Simulation summary

crystal	symmetry	system	theory	remark	result
HfZrO₄	P2₁	Re_Zr center, ordered compound, μ_i set to the pure elements	HSE06 hybrid DFT	a hybrid suits this metal reservoir poorly; not checked against measurements	formation energy with Fermi level at valence band top (charge -1) 12.09 eV; formation energy with Fermi level at valence band top (charge -2) 16.97 eV; formation energy with Fermi level at valence band top (charge -3) 21.86 eV; formation energy with Fermi level at valence band top (charge -4) 26.81 eV
monoclinic HfO2	P21/c	vanadium (V, which isn't a vacancy) on Hf's site, charge -1, spin 1, about C1 symmetry, nucleus: O with 2 Hf at 2.02 to 2.08 Å and 1 V at 2.05 Å, 2.05 Å from the atom with the most spin	HSE06 hybrid DFT	-	isotropic ¹⁷O hyperfine coupling a 3.62 MHz; axial ¹⁷O hyperfine coupling b (A∥ = a + 2b) -1.42 MHz; quadrupole coupling eQVzz/h of ¹⁷O -1.98 MHz; field-gradient asymmetry η 0.44; net spin on the atom (in its Voronoi cell) 0.026 electrons; net s spin on the atom (in its PAW sphere) -0.001 electrons
unmodified nickel (111)	-	ordered monolayer of the thiol C12H26S (R-SH → RS* + ½ H2, R = dodecyl), 5.5 molecules/nm², 2 per cell	BEEF-vdW on rev-vdW-DF2 geometries	not checked against measurements; uncertain by about 0.2 μB; not fully relaxed	change in the ferromagnetic slab's spin moment on coating -0.3 μB per molecule
CuAl₂	I4/mcm	vacancy-mediated cadmium diffusion, Al-site substitutional–vacancy pair, vacancy also on the Al site	optB86b-vdW on r²SCAN geometries	not checked against measurements	solute-vacancy binding energy (positive if they attract) 0.44 eV
I adatom on Si-precovered tetragonal WSi₂(112) (Si termination plus 14.5 Si adatoms/nm²)	-	cell cross-section 1.24 nm^2	r²SCAN+rVV10//rev-vdW-DF2	the same calculation in rev-vdW-DF2 missed its lab check on clean surfaces; the search may have missed a lower arrangement of the layer	adsorption energy (negative if bound) -2.90 eV; change in adsorption energy from the clean surface (positive if weaker) -0.06 eV
amorphous indium-zinc oxide (1:3 In:Zn)	-	In atom (bonded to 6 O; 2.58 Å from the defect) at interstitial H (charge +1; as a hydroxyl; nearest metals Zn at 2.3 Å, Zn at 2.5 Å, Zn at 2.5 Å, Zn at 2.5 Å and In at 2.6 Å)	r2SCAN meta-GGA	such values missed their lab check, which had only other elements; a learned potential made the glass	quadrupole coupling C_Q of ¹¹⁵In 159 MHz; field-gradient asymmetry η 0.53
V_O + S near the interface of a-Al₂O₃ on a-InGaZnO₄	-	distance from interface 1 into the amorphous InGaZnO₄: 0.2 Å	HISS	one site in one model; a metastable level in HSE06; its depth differs with its charge; the same calculation in HSE06 missed its lab check	transition level above valence band of amorphous InGaZnO4 (+3/+2) 1.75 eV
MgO	Fm-3m	Ga on Mg's site next to a vacancy of O, charge 0, spin 1/2, about C4v symmetry, nucleus: Ga with 5 O at 2.23 to 2.34 Å, part of the defect and with the most spin	HSE06 hybrid DFT	the isotropic part lacks core polarization	isotropic ⁶⁹Ga hyperfine coupling a 5500 MHz; axial ⁶⁹Ga hyperfine coupling b (A∥ = a + 2b) -6.59 MHz
single In atom adsorbed on monolayer WSe₂	-	-	transition-state theory on PBEsol with r²SCAN+rVV10's prefactor	the same calculation in r2SCAN+rVV10 missed its lab check on barriers	rate per path of hopping in the easiest direction (25 °C) 1.1e+10 s⁻¹; rate per path of hopping in the easiest direction (100 °C) 2.7e+10 s⁻¹
vacancy-compensated La-doped HfO₂ in the antipolar Pbca structure, 12.5% La on cation sites, 3.12% V_O on O sites	-	polar-phase (111) in-plane lattice, ε_∥ = 0%, this phase in its lowest-energy epitaxial orientation, single quasirandom Hf₂₈La₄O₆₂ supercell	r²SCAN+rVV10	not checked against measurements	energy relative to the polar Pca21 film -3.8 meV per formula unit
c-Si	-	Siᵢ-Bi_Si associate, net spin moment: 0 μB for charge +1, 1 μB for charge 0, metastable defect configuration for charge 0	r2SCAN meta-GGA	such values missed their lab check	relaxation energy (charge +1, from the geometry of charge 0) 0.12 eV; Huang Rhys factor (charge +1, from the geometry of charge 0) 11; effective phonon energy (charge +1, along the +1/0 configuration coordinate) 10 meV; effective phonon energy (charge 0, along the +1/0 configuration coordinate) 9 meV; emission width at 0 K (hole capture at charge 0) 0.08 eV
monoclinic ZrO₂	P2₁/c	Ru_Zr center, charge 0, spin 1, about C1 symmetry, nucleus: Zr with 7 O at 2.06 to 2.30 Å, 3.34 Å from the atom with the most spin	DD-PBE0 on HSE06 geometries	not checked against measurements	quadrupole coupling eQVzz/h of ⁹¹Zr -26.4 MHz
monoclinic Ga₂O₃	-	Ca_Ga center, Ga site, CN = 6 (O), d_avg = 2.00 Å, M = 2 μB (q = +1), 1 μB (q = 0), metastable at q = 0	DD-r²SCAN	such values missed their lab check	relaxation energy (charge +1, from the geometry of charge 0) 1.20 eV; Huang Rhys factor (charge +1, from the geometry of charge 0) 33; effective phonon energy (charge +1, along the +1/0 configuration coordinate) 31 meV; relaxation energy (charge 0, from the geometry of charge +1) 1.42 eV; Huang Rhys factor (charge 0, from the geometry of charge +1) 35; effective phonon energy (charge 0, along the +1/0 configuration coordinate) 36 meV
IrAl	Pm-3m	Mo_Al at the (110) APB, 1/2[1-11] shift, after a sideways translation away from the ideal geometry	PBEsol on r²SCAN geometries	not checked against measurements; the guest's magnetic state differs between sites	segregation energy (on the site nearest the fault plane, negative if bound) -1.331 eV
4H-SiC	-	complex of substitutional vanadium on the silicon site and substitutional boron on the carbon site, global-minimum configuration found for each charge state	HSE06 hybrid DFT	not checked against measurements	lowest principal value of the elastic dipole (positive if it expands the crystal) (charge -1, Fermi level at the valence band top) 7.8 eV; middle principal value of the elastic dipole (positive if it expands the crystal) (charge -1, Fermi level at the valence band top) 13.2 eV; highest principal value of the elastic dipole (positive if it expands the crystal) (charge -1, Fermi level at the valence band top) 15.2 eV
gas-phase abstraction SiH(N(CH3)2)3 + CH3 → SiH(N(CH2)(CH3))(N(CH3)2)2 + CH4	-	-	PW6B95-D3(BJ)//ωB97X-D3(BJ)	the same calculation in ωB97M-V missed its lab check on activation energies	activation enthalpy at 298 K (from separated reactants, doublet path) 17.7 kJ/mol
hexafluorobutadiene adsorbed on a free monolayer of WS2	-	0.72 intact molecules per nm²	r²SCAN+rVV10	not checked against measurements	adsorption energy (negative if bound) -0.46 eV
GaF₃(01-12) (6-fold coordinated site)	-	reaction Ga(HCOO)2* + F* + HCOOH(g) → Ga(HCOO)3* + HF(g) at a top Ga atom (originally bonded to 6 F), 2.01 nm^2 surface supercell	RPBE//r²SCAN+rVV10	not checked against measurements; a state may be metastable	reaction energy of the ligand's uptake 0.70 eV
amorphous Ga-Zn oxide (Ga:Zn = 1:1)	-	Ga atom (bonded to 4 O and 1 H; to 4 O without the defect; 1.77 Å from the defect) at interstitial H (charge -1; as H on metal; nearest metals Zn at 1.6 Å, Ga at 1.8 Å, Zn at 2.4 Å, Ga at 3.0 Å and Zn at 3.1 Å)	HSE06 on r²SCAN geometries	such values missed their lab check; a learned potential made the glass; usually not the lowest form at this charge	quadrupole coupling C_Q of ⁷¹Ga 9.0 MHz
rhombohedral perovskite LaAlO₃	-	N_O center, μ_tot(q = 0) = 1 μB, μ_tot(q = -1) = 0 μB	r2SCAN meta-GGA	such values missed their lab check	emission width at 0 K (electron capture at charge 0) 0.51 eV
Y₂Si₂O₇ with an amorphous structure	-	reaction Y-O + NH3 → Y-NH2 + H-O of one molecule with one Y-O bond, for one 2.37 Å Y–O linkage taken as typical, its attacked Y having 7 bonds to O and its outgoing O having 1 to Si and 2 to Y, at 87° and 129° to the linkage	r²SCAN on r²SCAN+rVV10 geometries	the same calculation in r2SCAN+rVV10 missed its lab check on reaction energies; a learned potential made the glass; other bonds change too; the search is unsure in glasses with a metal; the attacked bond doesn't fully break	reaction energy (from the free gas and the empty glass, negative if favourable) 2.17 eV
added Pd atom in a-Ni₅₅W₄₅	-	starting positions at the largest voids, after relaxation, mean over sites	r2SCAN meta-GGA	a learned potential made the glass	Bader charge of Pd (at the easiest hop's saddle) -0.61 e; Bader volume of Pd (at the easiest hop's saddle) 16.1 Å³; magnetic moment of Pd (at the easiest hop's saddle) 0 μB; distance from Pd to its nearest atom (at the easiest hop's saddle) 2.40 Å
alpha-quartz GeO2	P3121	interstitial Ti, in the lowest form on its migration path	HSE06 hybrid DFT	not checked against measurements	lowest principal value of the elastic dipole (positive if it expands the crystal) (charge +2, Fermi level at the valence band top) 0.2 eV; middle principal value of the elastic dipole (positive if it expands the crystal) (charge +2, Fermi level at the valence band top) 5.0 eV; highest principal value of the elastic dipole (positive if it expands the crystal) (charge +2, Fermi level at the valence band top) 7.4 eV
MoF₆ adsorbed on the silicon-terminated (112) face of tetragonal MoSi₂ already covered with 4.8 iodine atoms per square nanometer	-	cell cross-section 1.24 nm^2	RPBE//rev-vdW-DF2	the same calculation in rev-vdW-DF2 missed its lab check on clean surfaces; the surface itself rearranges; the layer rearranges into a higher form than its reference, and a lower one may exist; a ligand has nearly left the adsorbed molecule	adsorption energy (negative if bound) 0.62 eV; change in adsorption energy from the clean surface (positive if weaker) 2.54 eV